Formula	Symmetry	Functional	Mean on site force constant (Hf) [N/m]	Mean on site force constant (Fe) [N/m]	Mean on site force constant (Ge) [N/m]
HfFe₆Ge₆	No. 191	r²SCAN	144	170	139